- SiO2 (C2), -0.75% biaxial strain in the (001) plane: PET-OMat-S+D3(BJ) (machine-learned potential) E_strained − E_unstrained 0.728 meV atom⁻¹, average in-plane stress (σ_xx + σ_yy)/2 (tensile > 0) -0.810 GPa
- Y2GeSiO7 (Cm), +3% uniaxial strain along [001]: SevenNet-0 (machine-learned potential) E_strained − E_unstrained 4.040 meV atom⁻¹, σ (uniaxial, tension positive) 3.163 GPa
- SnCuLa₂O₆ (R-3): GGA-PBE net spin moment 0.10 μB per atom
- Pd₂Te₂SeS (P3m1): r2SCAN+rVV10 density of states within about 0.2 eV of the Fermi energy 0.402 states/eV per atom